Within rev-vdW-DF2//r2SCAN+rVV10, the reaction Hf(OiPr)4 → C12H27HfO4* + H* (by C-H scission; Hf(OiPr)4 = tetraisopropoxohafnium) at a full inhibitor layer of aniline (bound by aniline → C6H6N* + ½ H2; 2.7 per nm²) on clean W(110) surface (1.48 nm² supercell) (remark: not checked against measurements) is found to have a ΔE‡ relative to the separated reactants of 0.26 eV, an activation barrier from the adsorbed state of 1.43 eV, an ETS(inhibited) − ETS(uninhibited), each at its best site of 3.03 eV and a reaction energy with the products still adsorbed, referenced to the separated reactants of -0.62 eV.
The reaction imidazole → C3H3N2* + H* (by C-H scission) on clean Ru(0001) surface (1.01 nm² surface unit cell, gas-phase pressure of 10 Pa) was studied in transition-state theory on r2SCAN+rVV10 (remark: this method missed its lab check on sticking probabilities; a lower path may exist; assumes that the H is carried off), where its log10(net TOF / s⁻¹) at 150 °C, without competing reactions equals 4.5, its log10(net TOF / s⁻¹) at 250 °C, without competing reactions equals 4.4, its log10(net TOF / s⁻¹) at 350 °C, without competing reactions equals 4.4 and its log10(net TOF / s⁻¹) at 450 °C, without competing reactions equals 4.4.